Simulation summary

RPBE//PBE0-D3(BJ) predicts that the gas-phase reaction Sc(Me-amd)Cp2 → Sc(CH3NC(CH3)NCH2)Cp2 + H (Me-amd: N,N'-dimethylacetamidinate) (remark: not checked against measurements) has an enthalpy change for the reaction at 298 K of 323.0 kJ mol⁻¹.

PBE0-D3(BJ) gives the gas-phase reaction Mo(OEt)5 → MoH(OEt)4 + MeCHO (remark: not checked against measurements) a ΔH(298 K) of reaction of 175.5 kJ mol⁻¹ and a reaction entropy change at 298 K, 1 bar of 185 J/(mol K).

ωB97M-V//PBE0-D3(BJ) gives the gas-phase reaction HfCl3(NHMe) → HfHCl3 + HN=CH2 (remark: not checked against measurements) a ΔH(298 K) of reaction of 233.1 kJ mol⁻¹, a reaction Gibbs free energy at 298 K and 1 bar of 188 kJ mol⁻¹, a reaction Gibbs free energy at 500 K and 1 bar of 156 kJ mol⁻¹ and a reaction Gibbs free energy at 700 K and 1 bar of 124 kJ mol⁻¹.

CCSD(T)//PBE0-D3(BJ) gives the gas-phase reaction CH3C(CH2)NCH2 → CH3CCH + CH2NH (remark: not checked against measurements) an enthalpy change for the reaction at 298 K of 139.6 kJ mol⁻¹.